First-principles data

In2Ga6As6BiP [Pm] | PET-OMat-S (machine-learned potential) | transverse sound velocity vt of the polycrystalline aggregate: 2.320 km/s | elastic-constant Debye temperature TD: 259.5 K
CaIrAl4Si2 [P4/mmm], nickel-on-silicon substitution, 1-in-8 replacement | r²SCAN | N(E) within ~0.4 eV of EF: 0.270 states/eV per atom